Calculated properties

At the DD-r²SCAN level, a V_Si center in zircon (ZrSiO4) (N↑ − N↓ equivalent to 1 μB at q = -1 and 0 μB at q = -2, higher-lying local minimum at q = -1) (remark: one charge is never the lowest (negative U); such values missed their lab check) shows a lattice relaxation energy in charge state -1, starting from the relaxed structure of charge state -2 of 1.85 eV, a Huang–Rhys factor S for relaxation in charge state -1 from the geometry of charge state -2 of 59, a ħω_eff, charge state q = -1, along the -1/-2 configuration coordinate of 28 meV, a lattice relaxation energy in charge state -2, starting from the relaxed structure of charge state -1 of 1.87 eV, a Huang–Rhys factor S for relaxation in charge state -2 from the geometry of charge state -1 of 44 and a ħω_eff, charge state q = -2, along the -1/-2 configuration coordinate of 38 meV.
According to PBEsol on rescaled r²SCAN geometries, a free-standing 0.57 nm diameter [100] nanowire of W2N [I41/amd] (9 atoms per repeat, as W6N3) (remark: partly reconstructed from the ideal cut) has a Fermi-level DOS per atom of 0.427 states/(eV atom).
At the r2SCAN meta-GGA level, interstitial Mo in α-Al2O3 [R-3c] (net spin 1 μB at charge +1 and 0 μB at charge 0) (remark: such values missed their lab check) shows a photoluminescence linewidth at 0 K for recombination of a valence-band hole with the defect in charge state 0 of 0.74 eV.
According to PBE0-D3(BJ)//ωB97X-D3(BJ), the reactant complex of the gas-phase protolysis Pt(CH3O)(MeCp)(CH3)2 + CH3OH → Pt(CH3O)2(MeCp)(CH3) + CH4 (singlet) (remark: not checked against measurements) has an enthalpy minus the summed enthalpies of the isolated reactants, all at 298 K of -46.6 kJ/mol.
According to RPBE on r²SCAN geometries, vacancy-mediated Pt diffusion in Al1 Rh1 [Pm-3m] (substitutional on the Al site, paired with an Al vacancy, chemical potentials limited by the elemental phases or spontaneous vacancy formation, competing compounds neglected) (remark: the same calculation in r2SCAN missed its lab check; an upper bound; diffusion in real samples may be far faster) has an activation energy of diffusion with equilibrium vacancies, Rh-rich of 2.42 eV and an activation energy of diffusion with equilibrium vacancies, Al-rich of 4.01 eV.
According to r2SCAN meta-GGA, an O atom (bonded to 1 In and 2 Ga; 3.36 Å from the defect) at an O vacancy holding two H (charge +2; as one H on metal and a hydroxyl; the missing O was bonded to 3 In and 1 Zn; nearest metals In at 2.1 Å, In at 2.1 Å, Zn at 2.5 Å, In at 2.6 Å and Zn at 3.2 Å) in amorphous In-Ga-Zn oxide (In:Ga:Zn = 2:1:3) (remark: not checked against measurements; a learned potential made the glass; without the cell's charged background, about 0.2 eV higher per unit of positive charge; with the core hole its sign may differ) has an initial-state O 1s core-level binding energy shift relative to the O average in the defect-free film of 0.42 eV and an initial-state oxygen 1s core-electron binding energy minus that of the same atom without the defect of 0.32 eV.
According to RPBE, a single ruthenium adatom on gold (111) subjected to 1.5% in-plane biaxial compression (remark: the same calculation in r2SCAN+rVV10 missed its lab check on metal adatoms) has an E_ads (vs. isolated atom, negative = bound) of -2.476 eV.
At the r²SCAN on r²SCAN+rVV10 geometries level, a C atom (bonded to H, 2 C and Mg; one of 7 alike) of intact adsorbed MgCp2 on clean GaAs(110) surface (θ = 0.74 nm⁻²) (remark: partly dissociated, with a bond stretched by over 18%) shows a ground-state q_Bader(C) of -0.16 e, a q_Bader(C) with the core hole (hole charge included) of -1.30 e, a ΔN_Bader of the adsorbate (core-hole state minus ground state, overestimates charge transfer) of 0.13 and a spread of initial-state C 1s binding-energy shifts over like sites (maximum minus minimum) of 0.38 eV.